DFT results

gas-phase dissociation AlCl2(NEtMe) → AlCl2 + NEtMe; CCSD(T)//ωB97X-D3(BJ) (remark: not checked against measurements); bond strength (BDE, 0 K) 4.06 eV
the gas-phase dissociation Sn(vinyl)3 → Sn(vinyl)2 + C2H3; ωB97M-V//ωB97X-D3(BJ) (remark: not checked against measurements); bond strength (BDE, 0 K) 1.85 eV